DFT results

compound & space group & system & functional & result \\
\hline
Ca$_{2}$Hf$_{3}$O$_{8}$ & C2/m & - & r²SCAN & bulk modulus 126 GPa \\
boron subarsenide (B$_{6}$As) & - & - & AMSET (on r²SCAN's bands) & mobility of electrons in the cell 970.3 cm²/(V s); mobility of holes in the cell 386.3 cm²/(V s) \\
Li$_{4}$CdO$_{3}$(031) & Imm2 & - & r²SCAN & surface energy 0.69 J/m2 \\
monoclinic gallium(III) selenide & - & - & r²SCAN+rVV10 & magnetic moment 0.00 μB/atom \\
Ti$_{4}$TaC$_{4}$ & C2/m & - & r²SCAN & density 6.74 g/cm³; energy above competing phases 0 meV/atom; cohesive energy 7.30 eV/atom; states at Fermi level 0.31 per eV per atom \\
ScTaC$_{2}$ & R-3m & - & r²SCAN & magnetic moment 0.00 μB/atom \\
BaMg$_{2}$S$_{3}$ & Immm & - & HSE & calculated least direct gap 3.34 eV \\
MnFeAl4 & P4/mmm & double counting: fixed, kelvin: 600 & r²SCAN+DMFT at 600 K with a fixed double counting & magnetic ions' share of the states at the poorer edge of the gap by DMFT, taken as 0 if there is no gap or a wide band sets it 0.00 % \\
Mg$_{3}$Ni$_{3}$MnO$_{8}$ & R-3m & - & HSE & Young's modulus in HSE06 258 GPa; shear modulus 103.6 GPa; bulk modulus 168 GPa; shear modulus of the softest plane and direction 98.1 GPa \\
Th$_{2}$Mn$_{2}$Co$_{15}$(12-32) & R-3m & - & r²SCAN & surface energy 2.16 J/m2 \\
PuCu$_{4}$Al & Cmmm & - & r²SCAN & density 9.46 g/cm³; energy above competing phases -5 meV/atom; cohesive energy 3.94 eV/atom; states at Fermi level 0.61 per eV per atom \\
VFe3Si2 & P-3m1 & - & r²SCAN+DMFT at 600 K with a fixed double counting, paramagnetic & paramagnet's gap by DMFT 0.0 eV; largest instantaneous local moment along one axis by DMFT 1.73 μB; paramagnet's largest lasting local moment along one axis by DMFT 0.62 μB \\